| Crystal | Case | Method | IAO charge on the central B atom [e] | IAO charge on the leaving O [e] |
|---|---|---|---|---|
| the intermediate in the aqueous cleavage of the B-O bond of [B(OH)3-OSiH3]⁻ (a cluster model of borosilicate glass) by water | 3 further explicit waters, in pure water, dissociative path; at this point: with the bond broken and nothing in its place | ωB97M-V/SMD//B3LYP-D4 | 0.96 | -1.03 |